Compound; Space group; System; Theory; Smallest HSE06 direct gap between the first and second conduction bands near the band edge (up to 5 eV) [eV]
GaSiO3; I41/a; carriers: electrons; HSE06; 0.11